Simulation summary

- Cs2LiSbCl6 (Fm-3m): HSE06 calculated bandgap 3.74 eV
- Hf-Pd-Pb compound HfPdPb (P4mm): r2SCAN+rVV10 magnetic moment 0.00 μ_B/atom